First-principles data

formula & symmetry & functional & formation energy [eV/atom] \\
\hline
Y$_2$AgKF$_8$ & Pmmm & r2SCAN meta-GGA & -3.67 \\
Na2MnFe2(PO4)3 & C2/c & r2SCAN+U & -2.36 \\
Sn$_5$Sr$_4$Ge$_2$ & P2/m & r2SCAN meta-GGA & -0.58 \\
CsGdBeS3 & Cmcm & r2SCAN+rVV10 & -1.80 \\
Zn$_2$BaGeSi & I4mm & r2SCAN meta-GGA & -0.40 \\
CuTiGe & I4/mmm & r2SCAN meta-GGA & -0.48 \\
PbK$_4$Cl$_6$ & R$\bar{3}$c & r2SCAN+rVV10 & -2.04 \\
GaTlCs$_2$F$_6$ & Fm$\bar{3}$m & r2SCAN meta-GGA & -2.84 \\